EAM (force field) run on PtAuAg2 (R-3m), +2.4% uniaxial strain along [0001], other dimensions held finished: energy relative to the unstrained cell = 4.902 meV/atom, uniaxial stress, positive in tension = 3.912 GPa
GAM run on ZnPd₂In (Fm3̄m) finished: formation energy = -0.59 eV/atom
revTPSS run on ordered SnS₀.₂Te₀.₈ (Imm2), +1.5% biaxial strain in the (100) plane (remark: doubtful: the gap is so narrow that the bands may be crossed or inverted) finished: theoretical band gap = 0.07 eV
DFT-r2SCAN run on ordered Ta₀.₇₅Nb₀.₂₅Al₃ (Im3̄m) finished: density of states within about 0.4 eV of the Fermi level = 0.491 states/eV per atom
DFT-PBEsol run on Y₂MnZrS₆ (R3), -0.8% biaxial strain in the (10-10) plane finished: largest spin moment on one atom = 4.144 μB, energy relative to the unstrained cell = 0.818 meV/atom, mean in-plane stress, positive in tension = -0.689 GPa
GW (G0W0 from r²SCAN) run on C₁₀H₁₀Br₆IN₂P (C2/m) finished: theoretical smallest direct gap = 3.105 eV
WC run on ZrPo (P6₃/mmc) (remark: without LO-TO splitting) finished: highest zone-center phonon = 175 cm-1
r²SCAN+rVV10 run on CsLaSn₂O₆ (P4/mmm), -0.5% uniaxial strain along [001] (remark: doubtful) finished: hole mass (harmonic mean over directions) = 2.184 m_e
LDA+U run on Ba₂PbMnO₆ (P3̄m1), spins 120° spiral finished: magnetic moment = 0.00 μB/atom
SevenNet-0 (machine-learned potential) run on In₃IrO (R3̄c) (remark: without LO-TO splitting) finished: highest zone-center phonon = 263 cm-1
EAM (force field) run on Au₇Pt (I4/mmm) finished: shear modulus (Hill average) = 28.47 GPa, Young's modulus (Hill average) = 80.88 GPa, elastic constant C11 = 192.2 GPa, elastic constant C12 = 162.2 GPa, elastic constant C13 = 157.6 GPa, elastic constant C33 = 185.2 GPa
DFT-HSE06 run on ordered Ba₁.₅Ca₀.₅HfSe₄ (P3̄m1) finished: theoretical smallest direct gap = 2.586 eV, hole mass (harmonic mean over directions) = 0.738 m_e